Calculated properties

CH$_{3}$CH$_{2}$I* → C$_{2}$H$_{5}$* + I* on Ru(0001) with 1.3 2,4-dimethylpentadienyl ligands per nm² preadsorbed, 1.59 nm² cell, dmpd: 2,4-dimethylpentadienyl
functional: rev-vdW-DF2
remark: further bonds break past the saddle
C-I distance in the transition state (breaking bond): 2.81 Å
magnitude of the transition state's imaginary frequency (rigid slab): 84 cm-1
net Bader charge on the adsorbate in the transition state: -0.16 e
zero-point correction to the forward barrier: -0.10 eV